* defect complex V_O + 2 H near the heterointerface of an amorphous Al2O3 film on amorphous In3GaZn2O8, 5.2 Å deep in a-Al2O3, measured from interface 1: hybrid DFT (HSE06) (remark: one site in one model; a nearby site is lower; a lower state of another sort isn't counted; a lower structure may be missing; not checked against measurements) binding energy (positive if bound) relative to 2 free H atoms (charge +2 before and after) 5.32 eV, binding energy (positive if bound) relative to 2 free H atoms (Fermi level at the CBM of amorphous In3GaZn2O8) 5.32 eV